Simulation summary

A Ge atom occupying an As lattice site (site 1 of 2) in ordered GaP₀.₅As₀.₅ [No. 160] (1 out of 8) was studied in MACE-MPA-0 (machine-learned potential), where its energy of substitution equals 0.9 eV.

Within DFT (LDA), Al substituting for Si in alpha-quartz SiO2 [P3121] (1 in 9) (remark: doubtful: it includes the strain energy of another functional's geometry) is found to have an energy of substitution of 2.7 eV.

Ta substituting for Nb in NbWS4 [P-6m2] (1 in 4) was studied in PET-OMat-S (machine-learned potential) (remark: doubtful: it includes the strain energy of another functional's geometry), where its energy of substitution equals -0.1 eV.

Within revTPSS, a Si atom occupying a Ga lattice site in strontium lanthanum gallate [No. 107] (1 out of 5) (remark: doubtful: it includes the strain energy of another functional's geometry) is found to have an energy of substitution of -0.8 eV.

As substituting for S (site 7 of 7) in W4S7Se [P3m1] (1 in 21) was studied in DFT (LDA) (remark: doubtful: it includes the strain energy of another functional's geometry), where its energy of substitution equals 2.2 eV.

Within DFT-PBEsol, an I atom occupying a Te lattice site in ordered Mg₀.₅Cd₀.₅Te [No. 115] (1 out of 16) is found to have an energy of substitution of 0.9 eV.

A Bi atom occupying a Ge lattice site (site 3 of 4) in ordered Sn₀.₁₂₅Si₀.₃₇₅Ge₀.₅ [No. 156] (1 out of 16) was studied in SevenNet-l3i5 (machine-learned potential), where its energy of substitution equals 0.8 eV.

Within SevenNet-0 (machine-learned potential), a Ge atom occupying a Ga lattice site in SrGaAl₂As [No. 156] (1 out of 6) is found to have an energy of substitution of -0.3 eV.

Within DFT-r2SCAN, an Ag atom occupying a Cd lattice site (site 2 of 2) in Cd₂SeSO₈ [No. 6] (1 out of 4) (remark: doubtful: it includes the strain energy of another functional's geometry) is found to have an energy of substitution of 3.3 eV.

Within revPBE, Sc substituting for Mg in C15 MgZn2 [Fd-3m] (1 in 8) is found to have an energy of substitution of -0.8 eV.

A Mo atom occupying a Ru lattice site in 6H-perovskite LiBa₃Ru₂O₉ (1 out of 4) was studied in DFT-r2SCAN (remark: not the ground state; doubtful: it includes the strain energy of another functional's geometry), where its energy of substitution equals -5.0 eV.

Within DFT-PBE, a Mn atom occupying a Ni lattice site (site 5 of 5) in Pt₃Ni₅Si₈ [No. 6] (1 out of 10) is found to have an energy of substitution of 0.1 eV.

Within DFT-r2SCAN, an As atom occupying a Ge lattice site (next to 2 Ge and 2 Si) in ordered Ge₀.₄Si₀.₆ [No. 2] (1 out of 16) is found to have an energy of substitution of 0.6 eV.

Within PET-OMat-S (machine-learned potential), a Sc atom occupying a Sn lattice site in ordered Sn₀.₂Si₀.₈C [No. 156] (1 out of 4) is found to have an energy of substitution of -1.4 eV.

Sb substituting for Sn in SnGe7 [Pmm2] (1 in 4) was studied in DFT (LDA) (remark: doubtful), where its energy of substitution equals 0.4 eV.

An As atom occupying a Se lattice site in 2H-tungsten(IV) selenide (1 out of 16) was studied in MACE-MPA-0+D3(BJ) (machine-learned potential), where its energy of substitution equals 1.1 eV.

A Te atom occupying a Se lattice site in tantalum(IV) selenide [No. 194] (1 out of 16) was studied in PET-MAD-S 1.6 (machine-learned potential) (remark: doubtful: it includes the strain energy of another functional's geometry), where its energy of substitution equals 0.7 eV.

Within MACE-MPA-0 (machine-learned potential), a N atom occupying a C lattice site in α-titanium aluminium carbide 312 (1 out of 16) is found to have an energy of substitution of -1.7 eV.

Within DFT-PBEsol, a P atom occupying a C lattice site (next to 6 W) in TiW₃C₂N₂ [No. 156] (1 out of 8) is found to have an energy of substitution of 2.0 eV.

A Sr atom occupying a Mg lattice site in CaMg₃O₈ [No. 148] (1 out of 12) was studied in DFT (LDA) (remark: doubtful), where its energy of substitution equals 0.1 eV.

A Se atom occupying a N lattice site in zinc blende gallium(III) nitride [No. 216] (1 out of 16) was studied in SevenNet-0+D3(BJ) (machine-learned potential), where its energy of substitution equals 2.8 eV.

Within DFT-PBEsol, a Te atom occupying an I lattice site in K₃ClI₂ [No. 164] (1 out of 8) is found to have an energy of substitution of 2.8 eV.

A Sb atom occupying a Si lattice site in ordered Ge₀.₇₅Si₀.₂₅O₂ [No. 12] (1 out of 4) was studied in DFT-r2SCAN (remark: doubtful), where its energy of substitution equals 6.5 eV.

Within PET-OMat-S (machine-learned potential), a P atom occupying a C lattice site (site 6 of 8) in HfSiC₂ [No. 1] (1 out of 16) is found to have an energy of substitution of -0.1 eV.

S substituting for As (site 2 of 4) in Sr3Ge2As4 [P21/c] (1 in 16) was studied in PET-MAD-S 1.6 (machine-learned potential), where its energy of substitution equals -1.3 eV.

A Pb atom occupying a Ga lattice site (site 1 of 2) in Ga₂AlAs₃ [No. 156] (1 out of 8) was studied in DFT (LDA) (remark: doubtful: it includes the strain energy of another functional's geometry), where its energy of substitution equals 1.7 eV.

B substituting for Si in PbSiGe2 [P-4m2] (1 in 8) was studied in SevenNet-l3i5 (machine-learned potential), where its energy of substitution equals 0.8 eV.

An As atom occupying a Te lattice site (site 2 of 4) in In₃Ga₃Se₂Te₄ [No. 8] (1 out of 12) was studied in DFT (LDA) (remark: doubtful: it includes the strain energy of another functional's geometry), where its energy of substitution equals 1.0 eV.

A substitutional Ge impurity in elemental silicon-I (1 out of 32) was studied in SevenNet-l3i5 (machine-learned potential), where its energy of substitution equals 0.0 eV.

P substituting for C (next to 2 Hf and 4 Ta) in HfTa3C4 [Pm-3m] (1 in 16) was studied in r²SCAN+D3(BJ)-ATM (remark: doubtful), where its energy of substitution equals 1.8 eV.

A Sb atom occupying a Mo lattice site in TiNb₂MoN₄ [No. 187] (1 out of 4) was studied in r²SCAN+rVV10 (remark: doubtful: it includes the strain energy of another functional's geometry), where its energy of substitution equals 5.3 eV.

A Hg atom occupying a Sb lattice site in ScGeSbTe₄ [No. 160] (1 out of 4) was studied in DFT-r2SCAN (remark: doubtful: it includes the strain energy of another functional's geometry), where its energy of substitution equals -0.2 eV.